Simulation summary

aqueous [CdCl(H$_{2}$O)$_{5}$]⁺ ion, octahedral coordination, spin singlet
functional: ωB97M-V/SMD//B3LYP-D4 with no outer waters
Wiberg bond order from Cd to Cl: 0.27
Wiberg bond order from Cd to water: 0.09